When a Zn atom (bonded to 4 O; 3.61 Å from the defect) at an O vacancy holding one H (charge +1; as H on metal; the missing O was bonded to 2 In and 2 Zn; nearest metals Zn at 2.0 Å, In at 2.3 Å, In at 2.3 Å, Zn at 3.0 Å and Zn at 3.1 Å) in amorphous mixed oxide of indium, gallium and zinc in the atomic proportions 2:1:3 is calculated with LAK on r2SCAN geometries (remark: such values missed their lab check; a learned potential made the glass), the quadrupole coupling C_Q of ⁶⁷Zn is 14.0 MHz.
We ran r2SCAN on a Zn atom (bonded to 4 O; 3.48 Å from the defect) at an O vacancy holding one H (charge -1; as H on metal; the missing O was bonded to 3 Ga; nearest metals Ga at 1.2 Å, Ga at 1.8 Å, Ga at 2.8 Å, Ga at 2.9 Å and Zn at 3.5 Å) in amorphous gallium-zinc oxide (2:1 Ga:Zn) (remark: such values missed their lab check; a learned potential made the glass; metals trap two of the electrons) and found that its quadrupole coupling C_Q of ⁶⁷Zn is 24.0 MHz and its field-gradient asymmetry η is 0.80.
When a Zn atom (bonded to 4 O; 2.91 Å from the defect) at an O vacancy (charge +2; the missing O was bonded to 2 In and 2 Zn; nearest metals Zn at 2.1 Å, Zn at 2.5 Å, In at 2.5 Å, Zn at 2.9 Å and In at 2.9 Å) in amorphous indium-zinc oxide (1:3 In:Zn) is calculated with r2SCAN (remark: such values missed their lab check; a learned potential made the glass; includes a lasting rearrangement of the glass), the quadrupole coupling C_Q of ⁶⁷Zn is -18.9 MHz and the field-gradient asymmetry η is 0.84.
We ran HSE06 on r2SCAN geometries on a Zn atom (with a share of the trapped electrons; neighbours O at 1.93 and 2.16 Å; nearest metal Zn at 2.41 Å; 1.53 Å from the defect) at an O vacancy with one H 2.2 Å away (charge -1; as H on metal; the missing O was bonded to 1 Ga and 3 Zn; the metals nearest to the vacant site are Zn at 1.5 Å, Zn at 1.9 Å, Zn at 2.1 Å, Ga at 2.3 Å and Ga at 3.4 Å) in amorphous gallium-zinc oxide (1:1 Ga:Zn) (remark: such values missed their lab check; a learned potential made the glass; the structure isn't a minimum in HSE06; metals trap two of the electrons) and found that its quadrupole coupling C_Q of ⁶⁷Zn is -38.6 MHz and its field-gradient asymmetry η is 0.68.
We ran LAK on r2SCAN geometries on a Zn atom (bonded to 3 O and 1 H; to 4 O without the defect; 1.71 Å from the defect) at an O vacancy holding one H (charge +1; as H on metal; the missing O was bonded to 1 In and 3 Zn; nearest metals Zn at 1.7 Å, Zn at 2.0 Å, Zn at 2.3 Å, In at 2.8 Å and In at 3.1 Å) in amorphous indium-zinc oxide (1:2 In:Zn) (remark: such values missed their lab check; a learned potential made the glass; includes a lasting rearrangement of the glass) and found that its quadrupole coupling C_Q of ⁶⁷Zn is 14.2 MHz.
We ran r2SCAN on a Zn atom (bonded to 4 O; to 5 O without the defect; 3.45 Å from the defect) at an O vacancy with one H 3.7 Å away (charge -1; as H on metal; the missing O was bonded to 1 Ga and 3 Zn; the metals nearest to the vacant site are Ga at 1.3 Å, Ga at 1.7 Å, Zn at 2.3 Å, Zn at 3.3 Å and Zn at 3.4 Å) in amorphous mixed oxide of indium, gallium and zinc in the atomic proportions 1:3:6 (remark: such values missed their lab check; a learned potential made the glass; metals trap two of the electrons, and in HSE06 such forms are almost never as stable as charge +1) and found that its quadrupole coupling C_Q of ⁶⁷Zn is -15.5 MHz and its field-gradient asymmetry η is 0.81.
When a Zn atom (bonded to 4 O; 2.57 Å from the defect) at an O vacancy holding two H (charge +2; as one H on metal and a hydroxyl; the missing O was bonded to 2 Ga and 1 Zn; nearest metals Ga at 1.7 Å, Zn at 2.0 Å, Ga at 2.9 Å, Zn at 3.0 Å and Ga at 3.3 Å) in amorphous gallium-zinc oxide (1:5 Ga:Zn) is calculated with LAK on r2SCAN geometries (remark: such values missed their lab check; a learned potential made the glass), the quadrupole coupling C_Q of ⁶⁷Zn is 27.7 MHz.
When a Zn atom (neighbours O at 1.86, 1.87, 2.11 and 2.42 Å; nearest metal Ga at 2.81 Å; 2.44 Å from the defect) at an O vacancy (charge +2; the missing O was bonded to 2 Ga and 1 Zn; nearest metals Ga at 1.8 Å, Zn at 2.4 Å, Ga at 2.5 Å, Ga at 3.2 Å and Ga at 3.5 Å) in amorphous Ga-Zn oxide (Ga:Zn = 5:1) is calculated with r2SCAN (remark: such values missed their lab check; a learned potential made the glass), the quadrupole coupling C_Q of ⁶⁷Zn is -45.8 MHz and the field-gradient asymmetry η is 0.84.
We ran LAK on r2SCAN geometries on a Zn atom (bonded to 3 O; to 4 O without the defect; 2.48 Å from the defect) at an O vacancy holding one H (charge +1; as H on metal; the missing O was bonded to 1 In and 3 Zn; nearest metals Zn at 1.9 Å, Zn at 2.3 Å, Zn at 2.5 Å, In at 2.8 Å and Zn at 3.8 Å) in amorphous In-Ga-Zn oxide (In:Ga:Zn = 2:1:2) (remark: such values missed their lab check; a learned potential made the glass) and found that its quadrupole coupling C_Q of ⁶⁷Zn is 55.8 MHz.
When a Zn atom (bonded to 4 O; to 5 O without the defect; 2.57 Å from the defect) at an O vacancy (charge 0; the missing O was bonded to 2 In and 2 Zn; nearest metals Zn at 1.6 Å, In at 1.9 Å, In at 2.4 Å, Zn at 2.6 Å and Ga at 3.3 Å) in amorphous mixed oxide of indium, gallium and zinc in the atomic proportions 1:1:2 is calculated with HSE06 on r2SCAN geometries (remark: such values missed their lab check; a learned potential made the glass), the quadrupole coupling C_Q of ⁶⁷Zn is 18.2 MHz.
We ran r2SCAN on a Zn atom (bonded to 4 O; 3.62 Å from the defect) at interstitial H (charge -1; as a hydroxyl; nearest metals Ga at 2.4 Å, Zn at 2.4 Å, Zn at 2.5 Å, Zn at 2.6 Å and Zn at 2.7 Å) in amorphous gallium-zinc oxide (1:2 Ga:Zn) (remark: such values missed their lab check; a learned potential made the glass; metals trap two of the electrons, and in HSE06 such forms are almost never as stable as charge +1; the sign means little, as η is near 1) and found that its quadrupole coupling C_Q of ⁶⁷Zn is -12.5 MHz and its field-gradient asymmetry η is 0.96.
We ran r2SCAN on a Zn atom (bonded to 4 O; 3.49 Å from the defect) at interstitial H (charge +1; as a hydroxyl; nearest metals Zn at 2.4 Å, In at 2.6 Å, In at 2.8 Å, In at 2.8 Å and In at 3.4 Å) in amorphous In-Zn oxide (In:Zn = 2:1) (remark: such values missed their lab check; a learned potential made the glass; includes a lasting rearrangement of the glass) and found that its quadrupole coupling C_Q of ⁶⁷Zn is 24.7 MHz and its field-gradient asymmetry η is 0.56.
When a Zn atom (with a share of the trapped electrons; neighbours O at 1.96, 1.96 and 2.13 Å; nearest metal In at 2.61 Å; 4.0 Å from the defect) at interstitial H (charge -1; as a hydroxyl; nearest metals Zn at 2.3 Å, Zn at 2.3 Å, Zn at 2.5 Å, Zn at 2.5 Å and In at 2.6 Å) in amorphous indium-zinc oxide (1:5 In:Zn) is calculated with LAK on r2SCAN geometries (remark: such values missed their lab check; a learned potential made the glass; it may ionize in a larger cell; metals trap two of the electrons, and in HSE06 such forms are almost never as stable as charge +1), the quadrupole coupling C_Q of ⁶⁷Zn is 18.3 MHz and the field-gradient asymmetry η is 0.62.
We ran HSE06 on r2SCAN geometries on a Zn atom (bonded to 5 O at 2.03 to 2.08 Å) (the higher in coupling of 2 such) in amorphous mixed oxide of indium, gallium and zinc in the atomic proportions 5:1:6 (melt-quench model no. 5, without defects) (remark: such values missed their lab check; a learned potential made the glass) and found that its quadrupole coupling C_Q of ⁶⁷Zn is 23.9 MHz.
When a Zn atom (bonded to 4 O at 1.91 to 2.07 Å) in amorphous mixed oxide of indium, gallium and zinc in the atomic proportions 1:1:4 (melt-quench model no. 6, without defects) is calculated with r2SCAN (remark: such values missed their lab check; a learned potential made the glass), the quadrupole coupling C_Q of ⁶⁷Zn is 21.3 MHz and the field-gradient asymmetry η is 0.42.
We ran HSE06 on r2SCAN geometries on a Zn atom (bonded to 4 O; 3.83 Å from the defect) at an O vacancy (charge +2; the missing O was bonded to 3 Ga; nearest metals Ga at 1.6 Å, Ga at 2.1 Å, Ga at 2.7 Å, Ga at 2.7 Å and In at 3.2 Å) in non-crystalline InGaZnO<sub>4</sub> formed by cooling at 3 kelvin per picosecond (remark: such values missed their lab check; a learned potential made the glass; includes a lasting rearrangement of the glass) and found that its quadrupole coupling C_Q of ⁶⁷Zn is 15.5 MHz.
When a Zn atom (bonded to 4 O; 3.00 Å from the defect) at interstitial H (charge -1; as a hydroxyl; nearest metals Ga at 2.3 Å, Zn at 2.5 Å, Zn at 3.0 Å, In at 3.2 Å and Zn at 3.4 Å) in amorphous mixed oxide of indium, gallium and zinc in the atomic proportions 1:3:2 is calculated with LAK on r2SCAN geometries (remark: such values missed their lab check; a learned potential made the glass; metals trap two of the electrons, and in HSE06 such forms are almost never as stable as charge +1), the quadrupole coupling C_Q of ⁶⁷Zn is 21.4 MHz.
When a Zn atom (bonded to 4 O; 3.95 Å from the defect) at interstitial H (charge -1; as H on metal; nearest metals In at 1.8 Å, In at 2.8 Å, Zn at 2.9 Å, Ga at 3.2 Å and In at 3.2 Å) in amorphous mixed oxide of indium, gallium and zinc in the atomic proportions 10:1:1 is calculated with HSE06 on r2SCAN geometries (remark: such values missed their lab check; a learned potential made the glass; usually not the lowest form at this charge; includes a lasting rearrangement of the glass), the quadrupole coupling C_Q of ⁶⁷Zn is 22.0 MHz.
When a Zn atom (bonded to 3 O and 1 H; to 4 O without the defect; 1.59 Å from the defect) at an O vacancy holding one H (charge -1; as H on metal; the missing O was bonded to 1 In, 1 Ga and 2 Zn; nearest metals Zn at 1.6 Å, Ga at 1.7 Å, Zn at 2.0 Å, In at 2.6 Å and Zn at 3.2 Å) in amorphous mixed oxide of indium, gallium and zinc in the atomic proportions 4:2:3 is calculated with r2SCAN (remark: such values missed their lab check; a learned potential made the glass; it may ionize in a larger cell; metals trap two of the electrons, and in HSE06 such forms are almost never as stable as charge +1), the quadrupole coupling C_Q of ⁶⁷Zn is 13.5 MHz and the field-gradient asymmetry η is 0.55.
We ran r2SCAN on a Zn atom (bonded to 4 O; 3.30 Å from the defect) at an O vacancy (charge +2; the missing O was bonded to 2 Ga and 2 Zn; nearest metals Ga at 2.0 Å, Zn at 2.4 Å, Ga at 2.8 Å, Zn at 2.9 Å and Zn at 3.3 Å) in amorphous In-Ga-Zn oxide (In:Ga:Zn = 1:4:1) (remark: such values missed their lab check; a learned potential made the glass) and found that its quadrupole coupling C_Q of ⁶⁷Zn is 16.7 MHz and its field-gradient asymmetry η is 0.50.
We ran HSE06 on r2SCAN geometries on a Zn atom (neighbours O at 1.97, 1.99, 2.01 and 2.13 Å; nearest metal Zn at 2.85 Å; 2.23 Å from the defect) at interstitial H (charge +1; as a hydroxyl; nearest metals Zn at 2.2 Å, In at 2.6 Å, In at 2.7 Å, In at 2.7 Å and In at 2.9 Å) in amorphous indium-zinc oxide (1:1 In:Zn) (remark: such values missed their lab check; a learned potential made the glass) and found that its quadrupole coupling C_Q of ⁶⁷Zn is 10.5 MHz and its field-gradient asymmetry η is 0.67.